Computed values

rhodochrosite (manganese(II) carbonate) (space group R-3c), neutral vacant manganese site, 40-atom cell by PBEsol => theoretical largest eigenvalue gap in the neighborhood of the Fermi level 1.013 eV, theoretical energy separation between the highest filled and lowest empty states 0.000 eV
intermetallic TiCu5Ag3 (space group Imm2) by HSE06 (remark: doubtful: it includes the strain energy of another functional's geometry) => formation energy referenced to the I4/mmm phases of TiCu8 and TiAg8 73.14 meV/atom
Sn2GeTeSe3 (space group Cm) by HSE06 => theoretical energy band gap 0.00 eV
barium yttrium manganese phosphide BaYMn4P4 (space group P4/mmm), neutral barium-on-yttrium antisite, 40-atom cell by HSE06 => density of states N(E) averaged over approximately E_F ± 0.4 eV 0.394 states/eV per atom, spin polarization near E_F -7.60 %, net spin magnetization integrated over the cell 56.75 μB, largest on-site spin moment 3.502 μB
intermetallic BaCa2Mg2Sn2(10-11) (space group R-3m), 4.3 Å film by mBEEF (remark: doubtful: it includes the strain energy of another functional's geometry) => E_surf 0.75 J m-2
intermetallic VAgGa (space group P4/nmm), substitutional titanium on the vanadium site, 1 in 8 by HSE06 => density of states N(E) averaged over approximately E_F ± 0.4 eV 0.321 states/eV per atom
zirconium bismuth oxide Zr2BiO2 (space group I4/mmm), neutral vacant bismuth site, 25-atom cell, from the pure elements by TM (remark: doubtful: it includes the strain energy of another functional's geometry) => defect formation enthalpy ΔH_f 2.72 eV
Ga2PBi(110) (space group I-42d), 4.2 Å film by HSE06 => IP 5.26 eV
Sn2GeSi(010) (space group P21/m), 4.3 Å film, hydrogen-capped by HSE06 => electron affinity (EA) 2.85 eV
intermetallic Y10Ga3Bi3 (space group P-62m), substitutional scandium on the yttrium site (next to 3 Bi, 2 Ga and 10 Y), 1 in 20 by r2SCAN => a 8.807 angstrom, c-axis lattice parameter 6.579 angstrom, mean dopant-site bond length (CN = 15) 3.626 angstrom, atomic volume change ΔΩ/Ω_0 -0.841 %
In3NAsSb (space group Cm), neutral vacant nitrogen site, 36-atom cell by HSE03 => density of states N(E) averaged over approximately E_F ± 0.4 eV 0.148 states/eV per atom
hafnium zirconium vanadium nitride HfZr3VN5 (space group I4mm), (110) facet, 9.0 Å film by HSE12s (remark: not the ground state) => largest on-site spin moment 2.239 μB
AgAlSTe (space group I212121), Se substituting for Te, 1 in 8 by HSE06 => theoretical largest eigenvalue gap in the neighborhood of the Fermi level 1.951 eV, theoretical energy separation between the highest filled and lowest empty states 1.951 eV
lanthanum rhodium phosphide LaRh2P2 (space group P3221), neutral interstitial hydrogen atom, 30-atom cell by r²SCAN+SOC => density of states N(E) averaged over approximately E_F ± 0.4 eV 0.477 states/eV per atom
intermetallic Ca2PdAu3In2 (space group P3m1), neutral vacant calcium site (14-fold site), 32-atom cell by r2SCAN => average outward displacement of the defect's nearest neighbors -0.093 angstrom, displacement d_max of the most displaced host atom 0.575 angstrom
SrCu2AsSb (space group P4/nmm), (100) surface, 6.6 Å film by r²SCAN+SOC (remark: doubtful: it includes the strain energy of another functional's geometry) => E_surf 0.71 J m-2
Sc3InAl3N7 (space group Cm), neutral O interstitial, 42-atom cell, from the pure elements by SevenNet-l3i5+D3(BJ) (machine-learned potential) => defect formation enthalpy ΔH_f 0.06 eV
tin(IV) selenide, free-standing 2D crystal by PBEsol => electron affinity (EA) 5.24 eV
Sc2ZnGa (space group Fm-3m), (110) surface, 7.0 Å film by HISS => theoretical energy band gap 0.00 eV
magnesium zinc oxide MgZn5O6 (space group Pm), substitutional copper on the zinc site (site 3 of 5), 1 in 10 by DD-RSH-CAM => theoretical energy separation between the highest filled and lowest empty states 4.238 eV, net spin magnetization integrated over the cell 1 μB, largest on-site spin moment 0.908 μB
intermetallic Sc4RhGa3, (110) slab, about 9 Å thick, with In for the outermost Ga by HSE06 => theoretical energy band gap 0.00 eV
Au6Ag5In (space group Immm), (001) surface, 12.2 Å film by HSE06 (remark: doubtful) => density of states N(E) averaged over approximately E_F ± 0.2 eV 0.275 states/eV per atom
magnesium mercury zinc sulfide Mg2HgZn5S8 (space group P3m1), neutral vacant zinc site (site 3 of 5), 64-atom cell by DD-RSH-CAM (remark: doubtful) => theoretical largest eigenvalue gap in the neighborhood of the Fermi level 2.209 eV, net spin magnetization integrated over the cell 2 μB
potassium fluoride(110) (space group Pm-3m), 13.5 Å film by HLE17 => IP 7.08 eV; vs measured: KF (Fm-3m): ionisation energy = 10.44 eV (photoelectric threshold)